{"formula": "Si", "case": "complex of Au on a lattice site and Fe at an interstitial site, +1 charge state, spin-1, near-Cs symmetry", "xc": "PBEsol on HSE06 geometries", "remark": "another electronic state than HSE06's; may be spin-contaminated", "integrated spin density summed over all Au sites [electrons]": -0.06, "integrated spin density summed over all Fe sites [electrons]": 1.88, "integrated spin density summed over all Si sites [electrons]": 0.18}